DFT results

Q: What does r2SCAN give for a (10-1)-oriented CrVS3 surface (space group P21/m)?
A: The ionization potential is 5.35 eV.

Task: estimate the the study of a defect (r²SCAN+rVV10, along one configuration coordinate) result for a germanium atom occupying an arsenic lattice site (Ge(As)) in As4S5 (tetraarsenic pentasulfide) (space group P21/m).
Answer: defect's Huang-Rhys factor 19.4 and room-temperature width of the acceptor's emission band 0.41 eV

Q: What does r²SCAN+rVV10 give for the (0001) surface of Y5Zr4N8F2 (space group R-3m)?
A: The work function is 3.04 eV.

Task: estimate the BEEF-vdW, on RPBE's structures result for a (0001)-oriented LiHf2ZrS6 surface (space group P-31m) (slab: large).
Answer: adsorption energy of O by BEEF-vdW 0.11 eV

Task: estimate the r2SCAN result for Sr8Hf2TiGe5O24 (space group I41/amd).
Answer: density 6.52 g/cm³, energy above competing phases 43 meV/atom and cohesive energy 5.86 eV/atom

Q: What does r2SCAN give for a neutral tantalum-site vacancy (V(Ta)) in NaLi2TaO4 (space group C2/c) (Ta-rich)?
A: The formation energy is 14.79 eV.

Task: estimate the r2SCAN result for Y2OsO6 (space group P42/mnm).
Answer: density 6.35 g/cm³, energy above competing phases 76 meV/atom and cohesive energy 6.32 eV/atom

Task: estimate the r2SCAN result for Zr4V2W3Re3 (space group R-3m).
Answer: bulk modulus 222 GPa